Computed values

We ran DD-r2SCAN on Mg on Zn's site next to a vacancy of In in InGaZnO4 (P2/m) (with its cations ordered, on the In site with 6 O neighbours at a mean 2.19 Å, net spin 2 μB at charge -1 and 1 μB at charge -2) (remark: the same atoms are lower as another defect) and found that its mass-weighted displacement ΔQ between the charge states (-1/-2) is 3.05 amu^½ Å and its largest displacement of an atom between the charge states (-1/-2) is 0.19 Å.
We ran DD-r2SCAN on the (V_C–Sc_Si) defect complex in 4H-SiC (on the hexagonal site of C and the quasi-cubic site of Si, net spin 1 μB at charge 0 and 0 μB at charge -1) (remark: the spin is unsure) and found that its mass-weighted displacement ΔQ between the charge states (0/-1) is 1.16 amu^½ Å and its largest displacement of an atom between the charge states (0/-1) is 0.10 Å.
When the (O_C–Be_C) defect complex in cubic diamond (C) (net spin 0 μB at charge 0 and 1 μB at charge -1) is calculated with HISS, the mass-weighted displacement ΔQ between the charge states (0/-1) is 1.59 amu^½ Å and the largest displacement of an atom between the charge states (0/-1) is 0.29 Å.
When interstitial-type O defect near the boundary of non-crystalline HfO2 on non-crystalline SiO2 (1.3 Å into the amorphous HfO2 from interface 1, bonded to 3 Hf at charge +1, bonded to 1 Hf + 1 Si at charge -2) is calculated with HSE06 (remark: one site in one model; includes a wider rearrangement of the stack; the defect moves or rebonds away from this site; not converged with the cell's size; its depth differs with its charge; this method missed its lab check; includes rebonding), the mass-weighted displacement ΔQ between the charge states (0/-2) is 34.2 amu^½ Å.
We ran HISS on the Mg_Ti defect in tetragonal SrTiO3 (net spin 0 μB at charge 0 and 1 μB at charge -1, in a metastable form at charge -1) (remark: one charge is never the lowest (negative U); depends on the cell's size; may include a distortion of the host itself) and found that its mass-weighted displacement ΔQ between the charge states (0/-1) is 5.97 amu^½ Å and its largest displacement of an atom between the charge states (0/-1) is 1.18 Å.
When the (V_N–O_N) defect complex in β-Si3N4 (on the N site with 3 Si neighbours at a mean 1.73 Å and the N site with 3 Si neighbours at a mean 1.74 Å, net spin 1 μB at charge -1 and 0 μB at charge -2) is calculated with HSE06, the mass-weighted displacement ΔQ between the charge states (-1/-2) is 2.43 amu^½ Å and the largest displacement of an atom between the charge states (-1/-2) is 0.42 Å.
We ran DD-r2SCAN on Ti on Hf's site next to interstitial N in monoclinic HfO2 (P21/c) (net spin 1 μB at charge 0 and 0 μB at charge -1) (remark: one charge is never the lowest (negative U)) and found that its mass-weighted displacement ΔQ between the charge states (0/-1) is 3.32 amu^½ Å and its largest displacement of an atom between the charge states (0/-1) is 0.28 Å.
We ran HSE06 on a vacancy of Al in θ-Al2O3 (C2/m) (on the Al site with 4 O neighbours at a mean 1.77 Å, net spin 3 μB at charge 0 and 2 μB at charge -1) (remark: the spin is unsure) and found that its mass-weighted displacement ΔQ between the charge states (0/-1) is 1.71 amu^½ Å and its largest displacement of an atom between the charge states (0/-1) is 0.18 Å.
We ran HISS on the V_Ca defect in alpha-CaF2 (net spin 0 μB at charge 0 and 1 μB at charge -1) and found that its mass-weighted displacement ΔQ between the charge states (0/-1) is 7.07 amu^½ Å and its largest displacement of an atom between the charge states (0/-1) is 1.14 Å.
We ran HSE06 on the K_Al defect in wurtzite AlN (net spin 1 μB at charge -1 and 0 μB at charge -2) and found that its mass-weighted displacement ΔQ between the charge states (-1/-2) is 1.87 amu^½ Å and its largest displacement of an atom between the charge states (-1/-2) is 0.20 Å.
We ran HISS on the (H_i–In_Zn) defect complex in B4 ZnO (net spin 1 μB at charge +1 and 0 μB at charge 0, in a metastable form at charge 0) (remark: one charge is never the lowest (negative U); the pair isn't bound at some charges) and found that its mass-weighted displacement ΔQ between the charge states (+1/0) is 2.54 amu^½ Å and its largest displacement of an atom between the charge states (+1/0) is 0.29 Å.
We ran HISS on the (Ge_Si–C_Si) defect complex in alpha-quartz SiO2 (net spin 0 μB at charge 0 and 1 μB at charge -1) (remark: one charge is never the lowest (negative U)) and found that its mass-weighted displacement ΔQ between the charge states (0/-1) is 5.82 amu^½ Å and its largest displacement of an atom between the charge states (0/-1) is 0.69 Å.